Q: What does revPBE give for L10 PtZn (+1% equibiaxial strain in (001), other strain components zero)?
A: The density of states within about 0.2 eV of the Fermi level is 0.219 states/eV per atom and the mean Fermi velocity is 11.03 10⁵ m/s.

Task: estimate the r2SCAN+D3(BJ) result for 1T'-TaTe2 (C2/m) (-1% biaxial strain in the (001) plane).
Answer: density of states within about 0.2 eV of the Fermi level 0.343 states/eV per atom, energy relative to the unstrained cell 1.693 meV/atom and mean in-plane stress, positive in tension -1.046 GPa